Calculated properties

Q: What does r2SCAN molecular dynamics give for a recoiling In atom in InP (F-43m) (bonded to 4 P, 144-atom cell at 0 K, kicked along [0.34 0.92 -1], 49° from pointing at a bonded neighbour, on a line that passes 1.0 Å from the In atom 4.0 Å ahead)?
A: The largest single-atom E_kin excluding the struck atom, following a recoil of 6.91 eV is 0.8 eV, the largest single-atom E_kin excluding the struck atom, following a recoil of 8.29 eV is 1.2 eV, the largest single-atom E_kin excluding the struck atom, following a recoil of 9.95 eV is 1.4 eV, the largest single-atom E_kin excluding the struck atom, following a recoil of 11.9 eV is 1.7 eV, the largest single-atom E_kin excluding the struck atom, following a recoil of 13.1 eV is 1.9 eV and the largest single-atom E_kin excluding the struck atom, following a recoil of 14.3 eV is 2.2 eV.

Q: What does r2SCAN molecular dynamics give for a primary knock-on aluminum atom in AlF3 (α-AlF3 (176 atoms, 0 K), recoil from a site with 6 F neighbours, about 3° from [10-10], 40° from the closest bond, line passing 1.1 Å from the F atom 1.4 Å along the path)?
A: The largest single-atom E_kin excluding the struck atom, following a recoil of 11.9 eV is 2.4 eV, the largest single-atom E_kin excluding the struck atom, following a recoil of 14.3 eV is 2.9 eV, the largest single-atom E_kin excluding the struck atom, following a recoil of 17.2 eV is 3.3 eV, the largest single-atom E_kin excluding the struck atom, following a recoil of 20.6 eV is 3.8 eV, the largest single-atom E_kin excluding the struck atom, following a recoil of 24.8 eV is 4.3 eV and the largest single-atom E_kin excluding the struck atom, following a recoil of 29.7 eV is 4.8 eV.

Task: estimate the r2SCAN molecular dynamics result for a recoiling N atom in BN (hexagonal BN structure, bonded to 3 B, 192-atom cell at 0 K, at r2SCAN+rVV10's lattice, kicked about 3° off [0001], 88° from pointing at a bonded neighbour, on a line that passes 0.2 Å from the B atom 3.2 Å ahead).
Answer: largest single-atom E_kin excluding the struck atom, following a recoil of 32.6 eV 10.0 eV and largest single-atom E_kin excluding the struck atom, following a recoil of 35.7 eV 12.4 eV

Q: What does r2SCAN molecular dynamics give for a primary knock-on nitrogen atom in Si2N2O (sinoite, lattice axes ordered c < b < a, site with 3 bonds to Si, 200-atom cell, 0 K, primary knock-on directed roughly 3° off [100], 59° from the nearest bond direction, line passing 1.1 Å from the O atom 2.5 Å ahead)?
A: The largest single-atom E_kin excluding the struck atom, following a recoil of 11.9 eV is 0.8 eV, the largest single-atom E_kin excluding the struck atom, following a recoil of 14.3 eV is 1.1 eV, the largest single-atom E_kin excluding the struck atom, following a recoil of 17.2 eV is 1.8 eV, the largest single-atom E_kin excluding the struck atom, following a recoil of 18.8 eV is 1.0 eV and the largest single-atom E_kin excluding the struck atom, following a recoil of 20.6 eV is 1.7 eV.

Task: estimate the r2SCAN molecular dynamics result for a primary knock-on nitrogen atom in GaN (P6_3mc, no. 186) (wurtzite-type, 192-atom supercell at 0 K, recoil atom 4-fold coordinated by Ga, launched along [0.45 -1 0.55 0.56], 32° from head-on with a bonding partner, Ga atom 1.6 Å along the launch line and 1.0 Å off it).
Answer: largest single-atom E_kin excluding the struck atom, following a recoil of 11.9 eV 1.7 eV, largest single-atom E_kin excluding the struck atom, following a recoil of 14.3 eV 2.0 eV, largest single-atom E_kin excluding the struck atom, following a recoil of 15.7 eV 2.1 eV and largest single-atom E_kin excluding the struck atom, following a recoil of 17.2 eV 2.3 eV

Task: estimate the r2SCAN molecular dynamics result for a primary knock-on aluminum atom in AlN (P6_3mc, no. 186) (wurtzite-type, 192-atom supercell at 0 K, recoil atom 4-fold coordinated by N, launched along [-0.73 1 -0.27 -0.28], 43° from head-on with a bonding partner, N atom 3.5 Å along the launch line and 1.0 Å off it).
Answer: largest single-atom E_kin excluding the struck atom, following a recoil of 88.7 eV 25.9 eV